Simulation summary

- Si in Fd-3m, no. 227, N_Si at the (111) CTB, charge +1: r2SCAN (VASP) (remark: not checked against measurements) E_seg at the site nearest the fault plane, negative for binding 0.018 eV, segregation energy at the lowest-energy site near the fault (negative = bound) -0.001 eV
- GaSb in F-43m, no. 216, Zr substituting for Ga at the (110) antiphase boundary, charge +1: HSE06 on r2SCAN geometries (VASP) (remark: not checked against measurements) E_seg at the site nearest the fault plane, negative for binding 0.446 eV, segregation energy at the lowest-energy site near the fault (negative = bound) -0.022 eV
- Ge in Fd-3m, no. 227, substitutional As on the Ge site at the (111) intrinsic stacking fault, charge +1: HSE06 on r2SCAN geometries (remark: not checked against measurements) E_seg at the site nearest the fault plane, negative for binding -0.025 eV
- W in Im-3m, interstitial B at the coherent twin boundary on (112): DFT-r2SCAN (remark: not checked against measurements; may not be converged with the cell's size) segregation energy at the lowest-energy site in the fault (negative = bound) -1.667 eV
- InN in P63mc, Zr on In's site at the I2 stacking fault on (0001), charge +1: DFT-r2SCAN (remark: not checked against measurements) dopant segregation energy at the site closest to the fault plane, taken from the side of the polar fault with the lower dopant energy, negative values meaning segregation is favored 0.173 eV, dopant segregation energy at the most favorable site near the fault, taken from the side of the polar fault with the lower dopant energy, negative values meaning segregation is favored 0.003 eV
- GaN in P63mc, Sb on N's site at the prismatic stacking fault on (11-20), with a shift of 1/2[1-101], charge 0: PBEsol on r2SCAN geometries (remark: not checked against measurements) E_seg at the site nearest the fault plane, negative for binding -1.012 eV
- Al in Fm-3m, no. 225, Rh_Al at the (111) CTB: r2SCAN (VASP) (remark: not checked against measurements) E_seg at the site nearest the fault plane, negative for binding 0.015 eV, segregation energy at the lowest-energy site near the fault (negative = bound) -0.021 eV
- Ru in P6_3/mmc, no. 194, Li replacing Ru at the peak of the γ-surface path for a 1/3[-12-10] displacement on (10-10): DFT-r2SCAN (remark: not checked against measurements) E_seg at the site nearest the fault plane, negative for binding -0.441 eV, segregation energy at the lowest-energy site near the fault (negative = bound) -0.510 eV